Computed values

With r²SCAN, we obtain for Co7Ge (Pmm2) a total magnetic moment per atom of 1.50 μB per atom.

With r²SCAN+rVV10, we obtain for beta-As2Te3 (R-3m) a total magnetic moment per atom of 0.00 μB per atom.

Calculations on orthorhombic SiS$_{2}$ (Ibam) with rev-vdW-DF2 yield a total magnetic moment per atom of 0.00 μB per atom.

With r²SCAN, we obtain for LiCuTe (P4/nmm) a total magnetic moment per atom of 0.00 μB per atom.

With PBEsol, we obtain for VCrGeC (P-3m1) a total magnetic moment per atom of 0.00 μB per atom.

Calculations on tetragonal Al$_{2}$SiSe (I$\bar{4}$2d) with r²SCAN yield a total magnetic moment per atom of 0.00 μB per atom.

With r²SCAN, we obtain for orthorhombic MgTi$_{3}$N$_{4}$ (Cmmm) a total magnetic moment per atom of 0.00 μB per atom.

With r²SCAN+U, we obtain for rhombohedral Ca$_{6}$FeRh$_{3}$O$_{12}$ (R32) a total magnetic moment per atom of 0.00 μB per atom.

Calculations on o-CsCu$_{5}$S$_{3}$ with r²SCAN yield a total magnetic moment per atom of 0.00 μB per atom.

Calculations on cubic TiV$_{2}$O$_{4}$ (Fd$\bar{3}$m) with HSE06 yield a total magnetic moment per atom of 0.00 μB per atom.

With r²SCAN+rVV10, we obtain for triclinic AgVP$_{2}$S$_{6}$ (P1) (remark: the magnetic order is undecided) a total magnetic moment per atom of 0.20 μB per atom.

Calculations on rhombohedral Ge$_{3}$Te$_{4}$ (R$\bar{3}$m) with optB86b-vdW yield a total magnetic moment per atom of 0.00 μB per atom.

Calculations on tetragonal BaCu$_{4}$S$_{4}$ (I4/m) with r²SCAN yield a total magnetic moment per atom of 0.00 μB per atom.

With r²SCAN, we obtain for Zr2NiGe (P21/m) a total magnetic moment per atom of 0.00 μB per atom.

Calculations on α-Si$_{3}$N$_{4}$ with r²SCAN yield a total magnetic moment per atom of 0.00 μB per atom.

Calculations on rhombohedral Mn$_{4}$Co$_{5}$Ga (R$\bar{3}$m) with r²SCAN (remark: the magnetic order is undecided) yield a total magnetic moment per atom of 0.00 μB per atom.